[PBEsol] Ga7P3Sb4 (space group Cm, No. 8), neutral P-on-Ga antisite (site 4 of 7), 42-atom cell, from the pure elements: formation energy = 1.72 eV
[r²SCAN+rVV10] CsS2Sc (space group R-3m, No. 166), neutral interstitial Sc, 28-atom cell, from the pure elements: formation energy = 2.15 eV
[r²SCAN+rVV10+SOC] ordered Ga0.75Al0.25P0.5Sb0.5 (space group P3m1, No. 156), neutral P-on-Al antisite, 32-atom cell, from the pure elements (remark: doubtful: it includes the strain energy of another functional's geometry): formation energy = 2.07 eV
[HSE06] Cd3Ga2HfO8 (space group Cm), neutral O vacancy (site 4 of 8), 28-atom cell, from the pure elements: formation energy = 2.37 eV
[PBEsol] GaPt2Ti3 (space group P4/mmm, No. 123), neutral Ga vacancy, 24-atom cell, from the pure elements: formation energy = 2.90 eV
[r2SCAN] Cu2GaLaSn (space group P4/nmm, No. 129), neutral Cu-on-La antisite, 30-atom cell, from the pure elements: formation energy = 4.18 eV
[SevenNet-l3i5 (machine-learned potential)] CsScUSe5 (space group Cmcm), neutral Sc interstitial, 32-atom cell, from the pure elements: formation energy = -1.68 eV
[PET-OMat-S+D3(BJ) (machine-learned potential)] S7SeSn3Ti (space group R3m, No. 160), neutral Sn vacancy, 24-atom cell, from the pure elements: formation energy = 2.41 eV